Simulation summary

According to PBEsol at r2SCAN's lattice, the V_Si–C_Si pair in α-quartz O2Si (P3221) (charge 0, C1 symmetry, local vibrational mode: the 2nd highest of 5, in a phonon gap) (remark: its lab check passed, but had no case like this; may depend on the cell's size and k-points) has a harmonic frequency of 960 cm⁻¹.

At the LDA level, NaNbO3 perovskite (fully relaxed, space group R3c, pseudocubic a ≤ b ≤ c, single-domain response at constant strain, 0 K) (remark: the same calculation in r2SCAN+rVV10 missed its lab check; functionals give different space groups; the cell is polar, so this may be a frozen ferroelectric's response) shows an avg. static dielectric constant κ of 51.8, an εs along a of 51.5, a b-axis static dielectric constant of 51.9 and a zero-frequency relative permittivity for E ∥ c of 51.9.

At the HISS level, the point defect N_i in hexagonal GaN (total spin moment of 1 μB in the 0 charge state and 0 μB in the -1 charge state) (remark: such values missed their lab check) shows a Franck–Condon energy EFC in final charge state 0, from the ground-state geometry of initial charge state -1 of 0.79 eV, an electron–phonon coupling strength (Huang–Rhys factor) in charge state 0, from the geometry of charge state -1 of 15, a ħω_eff, charge state q = 0, along the 0/-1 configuration coordinate of 47 meV, a Franck–Condon energy EFC in final charge state -1, from the ground-state geometry of initial charge state 0 of 0.77 eV, an electron–phonon coupling strength (Huang–Rhys factor) in charge state -1, from the geometry of charge state 0 of 15 and a ħω_eff, charge state q = -1, along the 0/-1 configuration coordinate of 46 meV.

At the B3LYP-D4/C-PCM level, the third transition state in the aqueous cleavage of the Si-O bond of Si-OH at a corner of the cage Si4O6, whose other corners bear H (a cluster model of SiO2) by H3PO4 (3 further explicit waters, etchant at 1 mol/L, associative path; at this point: Si-O breaks) shows a length of the Si–O bond to the leaving group of 2.433 Å and a modulus of the imaginary frequency ωi of 104 cm⁻¹.

At the r2SCAN-D4//ωB97X-D3(BJ) level, the process e⁻ + Hf(OH)4 → Hf(OH)3 + OH⁻ (dissociative attachment, gas phase) (remark: not checked against measurements) shows a thermodynamic threshold (T = 0 K) of 3.89 eV.

At the PBEsol level, rutile TiO2 with 2 Ti replaced by Ba and 2 oxygen vacancies in a supercell of 8 formula units (lowest arrangement found, stress-free, space group Ima2, the ideal rutile cell's axes a ≤ b, single domain at 0 K and fixed strain) (remark: the same calculation in r2SCAN+rVV10 missed its lab check; the rutile cell is probably only metastable; the rutile cell is partly reconstructed; functionals give different space groups; undoped rutile TiO2 comes out much too soft) shows a c-axis large-signal dielectric constant κ for a ±1 MV/cm field swing of 20.8, a field-induced polarisation along c at 1 MV/cm, stiffer sense of 1.75 μC/cm², a stored energy per unit volume at 1 MV/cm applied along c in the stiffer sense of 0.86 J/cm³, an induced polarization at 1 MV/cm in the softer direction along the c axis of 1.76 μC/cm² and an energy storage density at 1 MV/cm in the softer direction along the c axis of 0.88 J/cm³.

According to r2SCAN+rVV10, the reaction O-H* + GaMe3 → O-GaMe2* + CH4 (first ligand exchange) on hydroxylated α-Al2O3(0001) surface (15.3 bridging OH nm⁻²) (in-plane supercell area 1.37 nm²) (remark: this method missed its lab check on barriers) has a transition-state energy relative to the adsorbed state of 1.13 eV, an ETS relative to separated reactants of -0.08 eV, a reverse reaction barrier relative to the adsorbed product state of 1.26 eV and a max(Ej − Ei) over all states i and later states j of the reaction path, including the desorbed state of 1.13 eV.

According to r2SCAN, a Ga atom (bonded to 5 O; 2.42 Å from the defect) at an O vacancy (charge +2; the missing O was bonded to 2 In, 1 Ga and 1 Zn; nearest metals In at 2.1 Å, Zn at 2.4 Å, Ga at 2.4 Å, In at 2.7 Å and In at 3.5 Å) in a-In–Ga–Zn–O with cation ratio In:Ga:Zn = 2:1:1 (remark: not checked against measurements; a learned potential made the glass; the structure isn't a minimum in HSE06; without the cell's charged background, about 0.2 eV higher per unit of positive charge; with the core hole its sign may differ) has an initial-state chemical shift of the Ga 1s binding energy from its mean in the defect-free film of 0.40 eV and an initial-state contribution to the Ga 1s binding energy shift, referenced to the same atom with no defect present of 0.26 eV.